Task: estimate the r2SCAN-D4//ωB97X-D3(BJ) result for the gas-phase NbF5 + Al(C2H5)3 ligand-exchange product complex before dissociation into Nb(C2H5)F4 and Al(C2H5)2F (singlet spin state) (remark: not checked against measurements).
Answer: H_rel (298 K, separated reactants as zero) -174.2 kJ/mol

Q: What does r2SCAN-D4//ωB97X-D3(BJ) give for an intermediate of the gas-phase ligand exchange ScCl3 + Al(C2H5)3 → Sc(C2H5)Cl2 + Al(C2H5)2Cl (singlet, with both the old and the new bonds) (remark: not checked against measurements)?
A: The H_rel (298 K, separated reactants as zero) is -156.0 kJ/mol.

Q: What does PW6B95-D3(BJ)//ωB97X-D3(BJ) give for the product complex of the gas-phase ligand exchange TaCl5 + AlH3 → TaHCl4 + AlH2Cl (singlet) (remark: not checked against measurements)?
A: The H_rel (298 K, separated reactants as zero) is -154.6 kJ/mol.

Task: estimate the PW6B95-D3(BJ)//ωB97X-D3(BJ) result for the gas-phase WBr5 + Si2H6 ligand-exchange product complex before dissociation into WHBr4 and SiH3SiH2Br (spin-1/2 state) (remark: not checked against measurements; strong spin-orbit coupling is left out).
Answer: H_rel (298 K, separated reactants as zero) -32.7 kJ/mol

Task: estimate the ωB97M-V//ωB97X-D3(BJ) result for the reactant complex of the gas-phase ligand exchange VOCl3 + AlH3 → VH(O)Cl2 + AlH2Cl (singlet) (remark: not checked against measurements).
Answer: H_rel (298 K, separated reactants as zero) -61.0 kJ/mol

Q: What does PW6B95-D3(BJ)//ωB97X-D3(BJ) give for the reactant complex of the gas-phase oxidative addition Mo(CH2CHCH2)Cp(CO) + SiH4 → MoH(CH2CHCH2)(SiH3)Cp(CO) (singlet spin state) (remark: not checked against measurements)?
A: The H_rel (298 K, separated reactants as zero) is -7.3 kJ/mol.

Q: What does r2SCAN-D4//ωB97X-D3(BJ) give for the product complex for the gas-phase protonolysis reaction Rh(CH2CHCH2)(CO)2 + CH3OH → Rh(CH3O)(CO)2 + CH3CHCH2 (singlet spin state) (remark: not checked against measurements)?
A: The H_rel (298 K, separated reactants as zero) is -12.6 kJ/mol.

Task: estimate the r2SCAN-D4//ωB97X-D3(BJ) result for the reactant complex of the gas-phase oxidative addition Ru(tmm)(CO)2 + SiH2Cl2 → Ru(SiH2Cl)(tmm)Cl(CO)2 (singlet; tmm: trimethylenemethane) (remark: not checked against measurements).
Answer: H_rel (298 K, separated reactants as zero) -127.0 kJ/mol